Computed values

Ba5Sb4 (Cmce), (001) surface, 9.0 Å film; PET-OMat-S+D3(BJ) (machine-learned potential); surface energy σ 0.51 J/m^2